Q: What does DFT (r2SCAN) give for Cl trapped at a vacancy of Mo in Mo3Al [Pm-3n] (Cl next to 3 Al and 6 Mo)?
A: The shortest Cl-Al distance is 2.44 Å, the shortest Cl-Mo distance is 2.46 Å and the distance of Cl from the nearest ideal Mo site (a vacated one) is 0.73 Å.

Q: What does hybrid DFT (HSE06) give for Cl migration by the interstitial mechanism in wurtzite GaN [P63mc] (path: the lowest for long-range travel within one plane, charge -1) (remark: a rival form or path lies close; not checked against measurements)?
A: The lowest principal value of the saddle's elastic dipole less the ground state's orientation average (positive if it expands the crystal) is 1.8 eV, the middle principal value of the saddle's elastic dipole less the ground state's orientation average (positive if it expands the crystal) is 6.6 eV and the highest principal value of the saddle's elastic dipole less the ground state's orientation average (positive if it expands the crystal) is 9.8 eV.

Q: What does PBE0-D3(BJ)/SMD//B3LYP-D4 give for OH⁻-induced splitting of Ga(OH)$_2$(H$_2$O)-PH$_2$ (GaP model cluster) at its Ga–P bond under aqueous conditions (3 further explicit waters, etchant at 1 mol/L, hydrolysis) (remark: this method missed its lab check; the metal has fewer neighbors than in many solids, so may react far more easily than its film; the metal may hold too few waters; ωB97M-V's barriers on metals are below measured ones)?
A: The Gibbs energy barrier at 25 °C (largest rise from the reactants or any minimum reached first) is 89.0 kJ/mol and the log10 of the Eyring rate per bond in s⁻¹ (25 °C, 1 mol/L of etchant) is -2.8.

Task: estimate the HSE06 on r2SCAN+rVV10 geometries result for a free-standing (011) slab of polar orthorhombic (Pca21) Hf$_{0.5}$Zr$_{0.5}$O$_2$ with 8 cation layers (polar axis c, Hf and Zr in alternate planes, with 1 × (F⁻ added on the positive face and O replaced by F on the negative face) per 37 Å² cell) (remark: this method missed its lab check; the k-mesh can miss a band edge).
Answer: ionisation energy (from the bulk band edge, polarization's positive face) 9.46 eV and ionisation energy (from the bulk band edge, polarization's negative face) 7.26 eV

Q: What does RPBE//r2SCAN+rVV10 give for the reaction C4H10N* → C4H9* + HN* at a full inhibitor layer of butylamine (bound by BuNH2 → C4H10N* + ½ H2; 6.1 per nm²) on clean (111) facet of Cu (1.48 nm² cell) (remark: r2SCAN+rVV10 missed its lab check on layers' densities and losses)?
A: The activation barrier is 2.24 eV.

Q: What does scalar-relativistic r2SCAN give for an isolated Co⁰–Ag⁰ atom pair (lowest electronic state found)?
A: The highest occupied orbital energy (1.3 Å apart) is -3.76 eV, the highest occupied orbital energy (1.4 Å apart) is -3.64 eV, the highest occupied orbital energy (1.5 Å apart) is -3.62 eV, the highest occupied orbital energy (1.6 Å apart) is -3.45 eV, the highest occupied orbital energy (1.8 Å apart) is -3.58 eV and the highest occupied orbital energy (2 Å apart) is -3.66 eV.

Q: What does harmonic transition-state theory on RPBE//rev-vdW-DF2 give for the bond scission of adsorbed AlBr$_2$ that gives AlBr* and Br* on tungsten (110) (remark: a bond is so stretched that an adsorbate may be little more than its pieces; the barrier may be far too high, as the path may not begin at the reactant's lowest pose; the path may not begin at the reactant's pose; the saddle is mainly another motion than the bond's breaking)?
A: The log10 of the forward rate constant in s⁻¹ (200 °C) is 5.9, the log10 of the forward rate constant in s⁻¹ (300 °C) is 7.0 and the log10 of the forward rate constant in s⁻¹ (400 °C) is 7.8.

Q: What does r2SCAN+rVV10 give for a 3-atom Cu cluster on α-cristobalite SiO2(101) with 4.9 Si-H per nm² (lowest flat-lying form) (remark: the flat form may be barely stable, or a saddle)?
A: The shortest Cu-Cu distance within the cluster is 2.27 Å, the shortest distance to a surface H atom is 1.63 Å, the net Bader charge on the cluster is -0.01 e, the net Hirshfeld spin moment on the cluster is 0.8 μB and the adhesion energy against the free cluster frozen in this shape (positive if bound) is 1.29 eV.

Task: estimate the DFT (r2SCAN) result for an O atom (bonded to 2 In and 2 Zn; 3.17 Å from the defect) at an O vacancy holding one H (charge +1; as H on metal; the missing O was bonded to 2 In and 2 Zn; nearest metals Zn at 1.8 Å, Zn at 1.9 Å, In at 2.2 Å, In at 2.6 Å and Ga at 3.4 Å) in a-InGaZnO (In:Ga:Zn = 2:1:2) (remark: such values missed their lab check; a learned potential made the glass).
Answer: quadrupole coupling C_Q of ¹⁷O 1.89 MHz and field-gradient asymmetry η 0.53

Task: estimate the PBEsol on HSE06 geometries result for a hydrogen–vacancy defect pair (H$_{\mathrm{i}}$–V$_{\mathrm{O}}$) in monoclinic HfO$_2$ (charge -2, spin 1/2, on the O site with 4 Hf at a mean 2.20 Å, about C1 symmetry, nucleus: Hf with 6 O at 2.09 to 2.27 Å, with the most spin).
Answer: net spin on the atom (in its Voronoi cell) 0.216 electrons

Q: What does CCSD(T)//ωB97X-D3(BJ) give for the gas-phase dissociative electron attachment e⁻ + Pd(allyl)(NH2) → Pd(NH2)⁻ + allyl (remark: not checked against measurements)?
A: The thermochemical threshold energy at 0 K is 1.66 eV.

Q: What does ωB97X-D3(BJ) give for the gas-phase ligand exchange AlF3 + AlH3 → AlHF2 + AlH2F?
A: The Al-H distance (new bond in the first product) is 1.56 Å, the Al-H Mayer bond order (new bond in the first product) is 0.97, the Hirshfeld charge on the Al in the first product is 0.72 e, the Al-F distance (new bond in the second product) is 1.66 Å, the Al-F Mayer bond order (new bond in the second product) is 1.08 and the Hirshfeld charge on the Al in the second product is 0.61 e.

Task: estimate the r2SCAN+rVV10 result for (Ca, Si) co-doped layered hexagonal AlN with 8.33% Ca and 8.33% Si on the cation sites, layers held flat (clamped to the wurtzite phase's (0001) plane at 0% biaxial strain, one quasi-random Al40Ca4Si4N48 cell).
Answer: volume per cation site 19.12 Å³, c/a ratio 1.425 and mean in-plane stress (positive if tensile) -32.6 GPa

Task: estimate the DFT (r2SCAN) result for an O atom (bonded to 2 In and 2 Zn at 1.94 to 2.17 Å) in a-InGaZnO (In:Ga:Zn = 3:1:2) (defect-free, quenched sample 2) (remark: such values missed their lab check; a learned potential made the glass).
Answer: quadrupole coupling C_Q of ¹⁷O 4.01 MHz and field-gradient asymmetry η 0.27

Task: estimate the PBEsol on rescaled r2SCAN geometries (VASP) result for Bi replacing Si at the coherent twin interface with (111) twin plane in Si [Fd-3m] (charge 0, with its carrier, as in a heavily doped crystal, relative to its site in the bulk) (remark: not checked against measurements).
Answer: site energy (1.2 Å from the fault's middle, in hexagonal stacking) -0.052 eV and site energy (2.0 Å from the fault's middle, in cubic stacking) -0.045 eV

Q: What does r2SCAN on r2SCAN+rVV10 geometries give for Ti in place of Ga at the 180° domain wall on (10-10) in wurtzite GaN (the zigzag inversion boundary IDB*, charge +1, one defect per 99 Å² of wall, wall moving held flat) (remark: not checked against measurements)?
A: The barrier for the same area of wall without the defect is 3.418 eV.